Simulation summary

r²SCAN gives an O atom (bonded to 1 In and 2 Ga; 2.28 Å from the defect) at an O vacancy holding one H (charge +1; as H on metal; the missing O was bonded to 2 In and 1 Ga; nearest metals Ga at 1.8 Å, In at 2.3 Å, In at 2.4 Å, Ga at 3.3 Å and Zn at 3.4 Å) in reduced-density amorphous InGaZnO4 (ρ = 4.75 g cm⁻³) (remark: not checked against measurements; a learned potential made the glass; without the cell's charged background, about 0.2 eV higher per unit of positive charge; with the core hole its sign may differ) an initial-state oxygen 1s core-electron binding energy minus its mean value in the film without defects of 0.81 eV and an initial-state O 1s core-level shift (CLS) from the same atom's binding energy in the pristine structure of 0.59 eV.
r2SCAN+rVV10 gives the reaction Hf(NMe2)4 → C8H23HfN4* + H* (by C-H scission, with the H going to the surface's O; Hf(NMe2)4 = tetrakis(dimethylamido)hafnium) on O-precovered Mo(110) (θ = 0.5 ML, threefold hollows, 2×1 structure) (1.12 nm² cell) (remark: crowded by its periodic images; other bonds change too) a d_TS(H–O) of the bond formed in the reaction of 1.20 Å, a d_TS(C–H) of the bond cleaved in the reaction of 1.54 Å and a lower bound on the magnitude of the imaginary vibrational frequency at the transition state of 1364 cm⁻¹.
HSE06-D3//r2SCAN+rVV10 gives adsorbed ZrI4 on hydroxylated alpha-Al2O3(0001), 15.3 bridging OH/nm² (coverage 0.73 per nm², intact) (remark: not checked against measurements) an adsorption energy (negative if bound) of -3.44 eV.
r2SCAN on r2SCAN+rVV10 geometries gives a free-standing (-111) film of 5 cation layers cut from monoclinic (P21/c) HfO2 (with 4 HF taken up on each face per 44 Å² cell) (remark: not checked against measurements) a γ_surf (mean of both faces, relative to the crystal and free HF at 0 K) of -1.12 J m⁻², a formation energy relative to monoclinic P21/c bulk and gas-phase HF at 0 K of -304.2 meV per cation and an E_ads per HF on the clean slab (negative if exothermic) of -1.619 eV.
r2SCAN+rVV10 gives the reaction O-Zr(C5H5)(NMe2)2* + H → O-Zr(C5H5)(NMe2)* + HNMe2 (ligand's removal by a hydrogen atom; following O-H* + ZrCp(NMe2)3 → O-Zr(C5H5)(NMe2)2* + HNMe2; the grafted Zr is bonded to one O of the surface) on α-cristobalite SiO2(101) with 4.9 single Si-OH groups per nm² (1.63 nm² cell) (remark: not checked against measurements; the surface has already gained unpaired spins) an energy of adsorption before reaction, with negative values for bound states of -0.60 eV.
rev-vdW-DF2//r2SCAN+rVV10 predicts that the reaction SnH2* → Sn* + H2(g) (elimination from an adsorbed fragment; the group's H leaves with one of its own H atoms) bridging neighbouring atoms of two dimers in one row (Si and Si) on 2×1-reconstructed Si(001) with all other surface sites terminated by H (2.36 nm² cell) (remark: not checked against measurements; includes a rearrangement after desorption) has a gaseous product desorption energy of -0.32 eV.
r2SCAN+rVV10 predicts that a Ru self-adatom on Ru(0001) with 25 at.% In in the outermost layer (remark: not checked against measurements; the slab's magnetism may be an artefact; the added element's arrangement is assumed) has a lowest hopping diffusion barrier of 1.223 eV.
RPBE ΔSCF on r2SCAN+rVV10 geometries gives a surface Si atom (bonded to 4 Ni and Si, and to Cl and Ta of the adsorbate; level with the adsorbate-free surface's top heavy atom) beside intact adsorbed TaCl5 on pristine (010) facet of Pnma NiSi (smallest lattice constant b) (coverage 0.89 per nm²) (remark: its lab check passed, but had no case like this; the thin slab distorts; the surface is metastable, as it has a lower form; at best metastable, as a reacted form is lower) a binding energy of the Si 2p3/2 photoemission line (zero at the Fermi level, calibrated using one measured line) of 100.28 eV and a binding energy offset of the silicon 2p3/2 photoemission peak from the substrate's own peak of 0.60 eV.